DFT results

DFT-LDA gives a Sr₂Li₂CTe(100) slab (No. 31) (t_film = 8.2 Å) an electron affinity (EA) of 2.44 eV.
GGA-PBEsol predicts that a CuLuNI(112̄0) slab (No. 156) (t_film = 3.7 Å) has an electron affinity (EA) of 2.54 eV.
RPBE predicts that an ordered Hg₀.₂Mg₀.₈Te(100) slab (No. 82) (t_film = 5.1 Å) has an electron affinity (EA) of 3.43 eV.
LAK gives a scheelite-type yttrium orthoarsenate(001) slab (No. 88) (t_film = 11.1 Å) an electron affinity (EA) of 3.06 eV.
GGA-PBEsol gives a GeSi₂N₄(010) slab (No. 11) (t_film = 7.4 Å) an electron affinity (EA) of 4.89 eV.
GGA-PBEsol gives a NaCs₂Br₃(112̄0) slab (No. 164) (t_film = 4.7 Å) an electron affinity (EA) of 1.50 eV.
PBE+U gives the (11-20) surface of MgZnSSe (P3m1) (10.1 Å film) an electron affinity (EA) of 3.52 eV.
HSE06@PBE gives an ultrathin sheet of SnHf₂S₃O₃ (remark: doubtful) an electron affinity (EA) of 4.22 eV.